Al2AsGaIn3N5 [Cm, No. 8] | PET-OMat-S (machine-learned potential) | longitudinal speed of sound in a polycrystal: 5.599 km/s | transverse speed of sound in a polycrystal: 2.901 km/s | elastic Debye temperature: 391.4 K